We ran r2SCAN meta-GGA on a neutral vacancy on the S sublattice in Co$_{2}$FeS$_{4}$ in I4$_{1}$/amd, No. 141 (vs. pure elements, 28 atoms/cell) (remark: doubtful: the cells may be in different spin or electronic states, so their differences needn't come from the stated change) and found that its formation energy is 0.25 eV.
When a neutral Ga vacancy in Zn2Ga2Al3 in P-1 (28-atom cell, from the pure elements) is calculated with PET-OMat-S (machine-learned potential) (remark: doubtful: it relaxed to a cell whose proportions differ from the given one's by over 8%), the formation energy is 0.18 eV.
We ran HSE06 hybrid DFT on neutral interstitial O in Ga$_{4}$Y$_{3}$Zn$_{4}$ in C2/m, No. 12 (vs. pure elements, 33 atoms/cell) (remark: doubtful: it includes the strain energy of another functional's geometry) and found that its formation energy is -3.21 eV.
When a neutral Se vacancy (6-fold site) in KCu3Se2 in C2/m (36-atom cell, from the pure elements) is calculated with DFT (PBEsol), the formation energy is 2.18 eV.
We ran HSE06 hybrid DFT on a neutral vacancy on the Ga sublattice (site 2 of 2) in Al$_{2}$As$_{5}$BGa$_{2}$ in R3m, No. 160 (vs. pure elements, 40 atoms/cell) (remark: doubtful: it includes the strain energy of another functional's geometry) and found that its formation energy is 3.73 eV.
When a neutral vacancy on the La sublattice (next to 3 As, 2 Bi and 1 Sb) in As$_{2}$BiLa$_{4}$Sb in P2/m, No. 10 (vs. pure elements, 32 atoms/cell) is calculated with DFT (PBEsol), the formation energy is 5.47 eV.
We ran HSE06 hybrid DFT on a neutral Rb vacancy in RbK2Cu3As2 in R-3m (32-atom cell, from the pure elements) (remark: doubtful: it includes the strain energy of another functional's geometry) and found that its formation energy is 2.01 eV.
We ran HSE06 hybrid DFT on a neutral Li vacancy in LiAg3Br4 in I-42m (32-atom cell, from the pure elements) (remark: doubtful: it includes the strain energy of another functional's geometry) and found that its formation energy is 4.21 eV.